Calculated properties

A C atom (in C2H6N; bonded to 3 H and N; one of 2 alike) of the adsorbed product of the step Hf(NMe2)4 → Hf(NMe2)3* + NMe2* on clean Pt(111) surface (surface concentration Γ = 0.94 nm⁻²) was studied in r2SCAN+rVV10 (remark: the program warned about the relaxation's electronic state; the product may have lower forms), where its shortest C–H bond length equals 1.09 Å, its longest C–H bond length equals 1.10 Å, its bonded C–N distance equals 1.47 Å and its vertical distance above the highest heavy atom of the adsorbate-free surface equals 2.7 Å.
A C atom (bonded to 3 H and Pt; C-Pt 2.05 Å) of intact adsorbed Pt(MeCp)Me3 on clean (100) surface of silicon with p(2×2) ordering of buckled dimers (surface concentration Γ = 0.85 nm⁻²) was studied in r2SCAN+rVV10 (remark: partly dissociated, with a bond stretched by over 18%; at best metastable, as a reacted form is lower), where its shortest C–H bond length equals 1.09 Å, its longest C–H bond length equals 1.10 Å and its vertical distance above the highest heavy atom of the adsorbate-free surface equals 1.4 Å.
A C atom (bonded to 2 H, C and Zn; C-C 1.52 Å, C-Zn 2.07 Å) of intact adsorbed ZnEt2 on clean β-Si$_3$N$_4$(10$\bar{1}$0) surface (surface concentration Γ = 0.76 nm⁻²) was studied in r2SCAN+rVV10 (remark: at best metastable, as a reacted form is lower), where its shortest C–H bond length equals 1.10 Å, its longest C–H bond length equals 1.26 Å and its vertical distance above the highest heavy atom of the adsorbate-free surface equals 2.5 Å.
A C atom (in C9H17N2Zr; bonded to 3 H and N; one of 4 alike) of the adsorbed product of the step ZrCp(NMe2)3 → Zr(C5H5)(NMe2)2* + NMe2* on clean wurtzite ZnO(10$\bar{1}$0) (surface concentration Γ = 0.75 nm⁻²) was studied in r2SCAN+rVV10 (remark: the product may have lower forms), where its shortest C–H bond length equals 1.08 Å, its longest C–H bond length equals 1.10 Å, its bonded C–N distance equals 1.47 Å and its vertical distance above the highest heavy atom of the adsorbate-free surface equals 2.7 Å.